Task: estimate the revPBE+D3 result for a neutral missing Zn atom (VZn) (site 3 of 3) in 6H-zinc sulphide (cell size N_atoms = 36) (remark: doubtful).
Answer: net spin magnetisation per cell 0.183 μ_B and maximum local spin moment 0.047 μ_B